First-principles data

Within r²SCAN+rVV10, an MFM capacitor at 0 V (ferroelectric: Pca21 HfO2 (111), both electrodes: Al (111)) (6 cation layers, mismatch taken up by straining the fcc Al, abrupt interfaces, no domain walls, P = 0 taken at cubic fluorite) (remark: not checked against measurements) is found to have a polarisation perpendicular to the film for its central atomic structure at E = 0, relative to Fm-3m fluorite of 33.7 μC cm⁻², an electric flux density D at mid-thickness of the film of 34.2 μC cm⁻², an out-of-plane strain at the film centre with respect to bulk constrained to the same in-plane lattice of 0.0 % and a bulk value of the average out-of-plane cation–anion polar shift of 0.17 Å.